Computed values

crystal & symmetry & system & functional & mean outward displacement of first-shell atoms from the defect site [Å] & maximum host-atom displacement [Å] \\
\hline
PbSnSTe & R3m & neutral Vac$_\text{Sn}$ defect, simulation box of 28 atoms & DFT (PBEsol) & 0.080 & 0.222 \\